First-principles data

Crystal	Space group	Case	Theory	Remark	Result	measured
rhombohedral NaZnTeH	R-3m, #166	-	optB86b-vdW	-	cell volume per atom 22 Å^3/atom	-
monoclinic In2AlGaS4	Cm, #8	+0.5% biaxial strain in the (010) plane	r2SCAN meta-GGA	-	cell volume per atom 24 Å^3/atom	-
orthorhombic TaNb2Pd6Al3	Cmmm, #65	-	DFT-LDA	doubtful: it includes the strain energy of another functional's geometry	E_f -0.6 eV/atom	-
rhombohedral Ga2PSb	R3m, #160	-	PET-OMAD-S+D3(BJ) (machine-learned potential)	without LO-TO splitting	highest phonon wavenumber at q = 0 (without LO–TO splitting) 358 cm-1	-
orthorhombic Ba2NiN2	Fmmm, #69	-	r2SCAN meta-GGA	-	crystal density 5.586 g/cm3; average nearest-neighbor distance 2.157 Å; a-axis length 5.803 Å; length of lattice vector b 5.806 Å; lattice constant c 12.75 Å; mean Ba-site bond distance (CN = 5) 2.880 Å	-
tetragonal LaPdPb2Si	I4mm, #107	-	DFT (PBEsol)	-	density of states within about 0.2 eV of the Fermi energy 0.292 states/eV per atom; G_VRH 25.98 GPa; Young's modulus (Voigt–Reuss–Hill average) 70.08 GPa; c11 107.8 GPa; c12 60.04 GPa; c13 64.23 GPa	-
tetragonal IrAu2	I4/mmm, #139	-	MS2	-	density of states within about 0.2 eV of the Fermi energy 1.109 states/eV per atom; mean Fermi velocity ⟨vF⟩ 3.231 10⁵ m/s; maximum spin magnetic moment on a single atom 0.005 Bohr magnetons	-
monoclinic AlInGa4P4Sb2	C2, #5	-	HSE06 hybrid DFT	-	theoretical band gap 1.2 eV	-
Sc3SiC	Pm-3m	-	SevenNet-l3i5 (machine-learned potential)	-	cell volume per atom 18 Å^3/atom	-
orthorhombic Ag2ZnSiS2Se2	Fmm2, #42	-	MACE-MPA-0 (machine-learned potential)	-	G_VRH 15.96 GPa; Young's modulus (Voigt–Reuss–Hill average) 43.41 GPa; Γ-point frequency of the computational cell's topmost phonon branch 425.5 cm-1; polycrystalline Poisson's ratio ν (Hill average) 0.360; polycrystalline longitudinal elastic wave velocity vl 3.924 km/s; transverse elastic wave velocity in the polycrystal 1.837 km/s	-
trigonal Hf2SnSe6	P-3m1, #164	+1.5% biaxial strain in the (0001) plane, other dimensions held	HSE06+D3	-	lowest ω_opt(Γ) (< 0 if imaginary) 12.77 cm-1	-
trigonal Al4N3P	P3m1, #156	on the lattice of Ga4N3P	HSE06 hybrid DFT	without LO-TO splitting	highest phonon wavenumber at q = 0 (without LO–TO splitting) 734 cm-1	-
CaY2Pt2Au	I4mm	-	OFR2	-	density of states within about 0.4 eV of the Fermi energy 0.546 states/eV per atom	-
tetragonal magnesium selenide	P4_2/mnm, #136	+0.8% biaxial strain in the (100) plane	DFT (PBEsol)	-	theoretical minimum direct band gap 2.491 eV	unstrained MgSe (zincblende, F-43m): band gap = 4.0 eV
orthorhombic BaCaZn2Ge2	Imm2, #44	-	HISS	-	theoretical band gap 0.0 eV	-
zinc-blende CdS	F-43m	-	r2SCAN meta-GGA	-	a-axis length 5.883 Å; crystal density 4.712 g/cm3; average nearest-neighbor distance 2.548 Å; shortest bond length from S to its first coordination sphere 2.548 Å; maximum first-shell S–neighbour separation r_max 2.548 Å	a = 5.818 Å (β (cubic)), density = 4.826 g/cm³ (sphalerite)
cubic CaCu4In	F-43m, #216	+1.5% uniaxial strain along [001], other dimensions held	HSE06 hybrid DFT	-	density of states within about 0.2 eV of the Fermi energy 0.394 states/eV per atom; total energy per atom referenced to zero strain 1.326 meV atom⁻¹; tension-positive uniaxial stress 1.727 GPa	-
tetragonal La2Cr4SiGe3C2	I4mm, #107	-	r2SCAN meta-GGA	-	crystal density 6.713 g/cm3; average nearest-neighbor distance 2.335 Å; a-axis length 5.723 Å; lattice constant c 11.42 Å; Si–neighbour distance averaged over the 14 closest atoms 2.951 Å; Ge–neighbour distance averaged over the 14 closest atoms 2.973 Å	-
rhombohedral Hf2Ta3Pt	R-3m, #166	-	DFT (PBEsol)	-	cell volume per atom 19 Å^3/atom	-
cubic Fr2MoAgI6	Fm-3m, #225	-	r2SCAN meta-GGA	-	E_f -1.0 eV/atom	-
trigonal MgZn2S2Te	P3m1, #156	-	HSE06 hybrid DFT	-	theoretical band gap 1.5 eV	-
monoclinic Rb2Ga2SeTe3	C2, #5	-	SevenNet-l3i5 (machine-learned potential)	-	lowest ω_opt(Γ) (< 0 if imaginary) 28.67 cm-1	-
rhombohedral In4NP2As	R3m, #160	at 6 GPa	DFT (PBEsol)	-	cell volume per atom 22 Å^3/atom	-
tetragonal LaMnAs	P4/nmm, #129	-	r²SCAN+D3(BJ)	doubtful; without LO-TO splitting	highest phonon wavenumber at q = 0 (without LO–TO splitting) 208 cm-1	-
rhombohedral strontium tellurate	R-3m, #166	-	MACE-MPA-0 (machine-learned potential)	doubtful: the cell is unstable against strain in DFT	bulk modulus K 115 GPa	-
hexagonal titanium trialuminide	P6_3/mmc, #194	-	WC	-	density of states within about 0.2 eV of the Fermi energy 0.620 states/eV per atom	-
tetragonal LiBSiS4	I-4, #82	-	SevenNet-l3i5 (machine-learned potential)	without LO-TO splitting	highest phonon wavenumber at q = 0 (without LO–TO splitting) 611 cm-1	-
Hf3TaN4	P4/mmm	on the lattice of Hf3ZrN4	DFT (PBEsol)	-	density of states within about 0.2 eV of the Fermi energy 0.314 states/eV per atom	-
trigonal GeSi2	P-3m1, #164	at 0.5 GPa	PET-OMat-S (machine-learned potential)	-	cell volume per atom 21 Å^3/atom	-
tetragonal cesium tetrabromopalladate	I4/mmm, #139	on the lattice of Rb2PdBr4	SCAN	-	theoretical minimum direct band gap 1.692 eV	-
Zr3S5Te	P3m1	+1.5% uniaxial strain along [11-20]	MN12-SX	-	theoretical band gap 0.0 eV	-
orthorhombic PtPdCo2Ni2	Imm2, #44	-	r²SCAN+rVV10	-	density of states within about 0.4 eV of the Fermi energy 1.024 states/eV per atom; spin polarisation in the vicinity of the Fermi level -74.91 %; maximum spin magnetic moment on a single atom 2.097 Bohr magnetons	-